## Ag3BO3 (R-3c)
r2SCAN + SOC results
spin-orbit-induced spin splitting in the valence band: 0.00 meV
valence-band spin-splitting constant: 0.00 eV Å
conduction-band spin splitting: 0.00 meV
SOC-induced spin-splitting parameter α (conduction band): 0.00 eV Å

## Ba2AgAlS4 (P21/c)
r2SCAN+rVV10 results
formation energy per atom: -1.74 eV atom⁻¹

## La2PdAl3 (R-3m)
r2SCAN results
interband contribution to ε2 at 3 eV: 10
interband contribution to ε2 at 5 eV: 8.0

## V4O5(AsO4)2 (P1)
r2SCAN results
conduction-band effective mass: 2.70 m_0

## CoCO3 (Cmcm)
r2SCAN+U results
average atomic basin volume of cobalt from Bader analysis: 9.3 Å^3
average atomic basin volume of carbon from Bader analysis: 3.1 Å^3
average atomic basin volume of oxygen from Bader analysis: 12.2 Å^3

## BaAlSbSe4 (P21/m)
HSE06 results
computed smallest direct gap: 2.42 eV
computed SOC-corrected band gap: 2.33 eV
computed minimum direct band gap with spin-orbit coupling: 2.33 eV

## Sr6Bi2PSe (P21/c)
r2SCAN+rVV10 results
net magnetic moment μ: 0.10 μ_B/atom

## intermetallic Mg3AgBi (P21/m)
HSE06 results
computed SOC-corrected band gap: 0.00 eV

## rubidium palladium selenide (RbPd2Se3) (P-3m1)
HSE06 results
computed band gap Eg: 1.31 eV

## HfCo6Si6 (P6/mmm)
r2SCAN results
bulk modulus: 222 GPa

## SrLa2Mn6Ge6 (I4/mmm)
r2SCAN results
mean Bader effective charge QB of Sr: 1.40 e
mean Bader effective charge QB of La: 1.49 e
mean Bader effective charge QB of Mn: 0.45 e
mean Bader effective charge QB of Ge: -1.18 e

## intermetallic MoRh2Pt (Amm2)
r2SCAN results
plasma frequency: 3.39 eV
Fermi-surface rms average of vF: 2.73 ×10⁵ m/s
figure of merit ρ0λ: 13.2 ×10⁻¹⁶ Ω m²
lowest Drude plasma frequency: 3.08 eV
ħω_p (max): 3.59 eV
resistivity–mean free path product along the best axis: 12.1 ×10⁻¹⁶ Ω m²

## mercury manganese bromide (HgMnBr3) (C2/m)
r2SCAN+U+rVV10 results
magnitude of the spin contribution to the manganese magnetic moment in the presence of SOC: 4.51 μ_B

## zirconium nickel arsenide (Zr2NiAs) (P21/m)
r2SCAN results
average interband dielectric loss factor ε″ over the 800–2500 nm band: 32

## RbKFeBr4 (P-1)
r2SCAN+U+rVV10 results
computed band gap Eg: 2.93 eV

## Ag3AuZn4 (I4/mmm)
r2SCAN results
optical reflectivity R at 450 nm: 61 %
optical reflectivity R at 550 nm: 70 %
optical reflectivity R at 633 nm: 76 %
optical reflectivity R at 650 nm: 78 %